Simulation summary

When the elementary step Mo(NH)Cl₄* → Mo(HCl)NCl₃* on β-Mo₂N(001) with Mo/N termination is calculated with RPBE//rev-vdW-DF2 (remark: this method puts whole depositions too far uphill), the reaction energy (each species adsorbed separately) is 1.41 eV. When the reaction SiCl4(g) → SiCl3* + Cl* (dissociative adsorption) at two neighbouring atoms of a step's edge (bare C and bare C) on otherwise hydrogen-terminated 4H-SiC(0001) surface with steps one bilayer high (2.62 nm² supercell) is calculated with ωB97M-V//r²SCAN+rVV10 (remark: not checked against measurements), the adsorption energy before reaction (negative if bound) is -0.45 eV and the reaction energy (from the separated reactants to the product) is -1.70 eV.